First-principles data

HfZrGe (P-62m) by r2SCAN meta-GGA => C$_{11}$ 249 GPa, C$_{12}$ 77.0 GPa, C$_{13}$ 93.0 GPa, C$_{33}$ 194 GPa, C$_{44}$ 95.0 GPa
LaAg$_{3}$ (Cmcm, #63) by r2SCAN meta-GGA => smallest silver–silver separation d$_{min}$ 2.83 angstrom, shortest La–Ag bond length 3.10 angstrom
NiMnO$_{2}$F$_{2}$ (P2/c, #13) by r2SCAN+U => V$_{zz}$(Ni) 3.64 ×10²¹ V/m², EFG asymmetry parameter η at the Ni site 0.17, magnitude of C$_{Q}$(Ni) 14.3 MHz, highest nuclear quadrupole resonance frequency of nickel 7.16 MHz, V$_{zz}$(Mn) -3.98 ×10²¹ V/m², EFG asymmetry parameter η at the Mn site 0.06
Sr$_{2}$ScO$_{3}$Br (P4/nmm, #129) by r2SCAN+rVV10 => hole effective mass in the ab plane 1.2 m0
Ag2ZrTeO6 (Fm-3m) by r2SCAN meta-GGA => highest nuclear quadrupole resonance frequency of oxygen 1.91 MHz
CsHg2PuCl8 (P-1) by r2SCAN+rVV10 => electron density-of-states effective mass 3.8 m0, effective density of states in the conduction band at room temperature 1.8e+20 cm⁻³, spacing of the two lowest conduction bands in the spin channel of the CBM 0.01 eV, absolute energy difference between the majority- and minority-spin conduction band edges 0.09 eV, hole DOS effective mass 17 m0, N$_{v}$ at room temperature 1.8e+21 cm⁻³
La$_{4}$SnSiTe$_{2}$ (P2/m, #10) by r2SCAN+rVV10 => density of states at the Fermi level with spin-orbit coupling 0.13 per eV per atom
PbSnVCl$_{6}$ (P$\bar{3}$1c, #163) by r2SCAN+U+rVV10 => net magnetization 0.14 T
BaAu11Al (C2/m) by r2SCAN meta-GGA => C$_{abs}$/V of a small sphere in water (400–700 nm) 25 μm²/μm³, C$_{abs}$/V of a small sphere in water (700–1350 nm) 3.7 μm²/μm³
Cs3Y3USe8 (R-3m) by HSE06 hybrid DFT => calculated direct band gap 2.38 eV
BaSrTe2 (P4/mmm) by r2SCAN shifted to the HSE06 gap+SOC => ordinary-ray index of refraction at a wavelength of 589 nm 2.55, refractive index at 589 nm for light polarized along c 2.54
V$_{4}$CrAl (C2/m, #12) by r2SCAN meta-GGA => average atomic basin volume of vanadium from Bader analysis 13.2 Å^3, average atomic basin volume of chromium from Bader analysis 15.4 Å^3, average atomic basin volume of aluminum from Bader analysis 13.6 Å^3
Ti$_{2}$MnGa (P4/mmm, #123) by r2SCAN meta-GGA => CIE L* 80, a* value -2, b* -3, chroma in the CIE L*a*b* colour space 4
LaMgSi$_{2}$ (I4$_{1}$/amd, #141) by r2SCAN meta-GGA => La 5d orbital occupancy per atom 2.4, mean energy of the filled lanthanum 5d states measured from the Fermi level -2.45 eV, La 4f orbital occupancy per atom 0.2, mean energy of the filled lanthanum 4f states measured from the Fermi level -1.61 eV, Si 3p orbital occupancy per atom 3.1, mean energy of the filled silicon 3p states measured from the Fermi level -3.21 eV
CaSc2Se4 (Cmcm) by r2SCAN meta-GGA => hole eff. mass (c direction) 0.32 m0, b-axis hole effective mass 0.93 m0, hole eff. mass (a direction) 1.8 m0
RbLaPo$_{2}$ (R$\bar{3}$m, #166) by r2SCAN+rVV10 => shortest La–Po bond length 3.32 angstrom, shortest Rb–Po bond length 3.71 angstrom
Ta$_{3}$C (Pmmn, #59) by r2SCAN meta-GGA => plasma energy 3.87 eV, root-mean-square Fermi velocity 4.89 ×10⁵ m/s, product of resistivity and mean free path 16.9 ×10⁻¹⁶ Ω m², smallest principal plasma frequency 2.86 eV, maximum Drude plasma frequency 4.94 eV, product of bulk resistivity and mean free path (ρ$_{0λ}$) along the optimal axis 10.7 ×10⁻¹⁶ Ω m²
Tl$_{3}$PaU$_{2}$Se$_{6}$ (C2/m, #12) by r2SCAN+rVV10 => formation energy -1.17 eV per atom
FrPdPo (C2/m) by r2SCAN+rVV10 => C$_{abs}$/V of a small sphere in water (400–700 nm) 9.3 μm²/μm³, C$_{abs}$/V of a small sphere in water (700–1350 nm) 13 μm²/μm³
Sr$_{2}$BiSbS$_{5}$ (Cmc2$_{1}$, #36) by r2SCAN+rVV10 => magnitude of C$_{Q}$(Sb) 90.3 MHz, highest nuclear quadrupole resonance frequency of antimony 24.2 MHz
InHfTe$_{2}$ (P$\bar{3}$m1, #164) by r2SCAN+rVV10 => width of the photon-energy range with hyperbolic dispersion 0.00 eV, mean imaginary dielectric constant ε₂ due to interband transitions at wavelengths of 800 to 2500 nm 12
YAg$_{6}$O$_{8}$Cl (Fm$\bar{3}$m, #225) by r2SCAN meta-GGA => CIE L* 59, a* value -10, b* 0.00, chroma in the CIE L*a*b* colour space 10
Zr$_{3}$TiSe$_{8}$ (R$\bar{3}$m, #166) by HSE06 hybrid DFT => calculated direct band gap 0.59 eV, calculated band gap including spin-orbit coupling 0.41 eV, calculated lowest direct bandgap including spin-orbit interaction 0.41 eV
La$_{3}$PdZn$_{3}$ (Imm2, #44) by r2SCAN meta-GGA (remark: metallic, and in good metals electrons carry most of the heat) => ratio of bulk modulus to shear modulus 4.95, longitudinal speed of sound 2.94 km/s, shear wave velocity 1.17 km/s, mean sound speed 1.33 km/s, Debye temperature θ$_{D}$ 135 K, κ$_{L}$,min 0.34 W/m-K
CaCrP$_{2}$O$_{7}$ (P$\bar{1}$, #2) by r2SCAN+U => average atomic basin volume of calcium from Bader analysis 12.2 Å^3, average atomic basin volume of chromium from Bader analysis 11.1 Å^3, average atomic basin volume of phosphorus from Bader analysis 2.8 Å^3, average atomic basin volume of oxygen from Bader analysis 14.9 Å^3
Mn4AuC2As (P-6m2) by r2SCAN meta-GGA => net magnetization 0.002 T, electron spin polarisation at ε$_{F}$ -81 %
Ca$_{6}$As$_{2}$PI$_{3}$ (C2/m, #12) by r2SCAN+rVV10 => average atomic basin volume of calcium from Bader analysis 14.9 Å^3, average atomic basin volume of arsenic from Bader analysis 42.7 Å^3, average atomic basin volume of phosphorus from Bader analysis 40.4 Å^3, average atomic basin volume of iodine from Bader analysis 48.4 Å^3
U$_{2}$Fe$_{12}$P$_{7}$ (P$\bar{6}$, #174) by r2SCAN meta-GGA => average Bader charge of U 1.55 e, average Bader charge of Fe 0.26 e, average Bader charge of P -0.89 e
AgS (P6$_{3}$/mmc, #194) by r2SCAN meta-GGA => Ag 4d PDOS at E$_{F}$ (states/eV/Ag atom) 0.16, S 3p PDOS at E$_{F}$ (states/eV/S atom) 0.41
AgTaO$_{3}$ (silver tantalate) (R$\bar{3}$, #148) by r2SCAN meta-GGA => E$_{hull}$ 23 meV per atom, cohesive energy of the solid 6.08 eV per atom, theoretical density 8.23 g/cm3, ΔH$_{f}$ (incl. SOC) -2.204 eV per atom; vs experimental value: AgTaO3 (perovskite type): density = 9.244 g/cm³ (X-ray cell volume)
La$_{2}$ScAg (Imm2, #44) by r2SCAN meta-GGA => C$_{abs}$/V of a small sphere in water (400–700 nm) 20 μm²/μm³, C$_{abs}$/V of a small sphere in water (700–1350 nm) 5.1 μm²/μm³
RbCeSn$_{2}$Br$_{8}$ (P$\bar{1}$, #2) by r2SCAN+U => E$_{hull}$ 54 meV per atom, theoretical density 3.91 g/cm3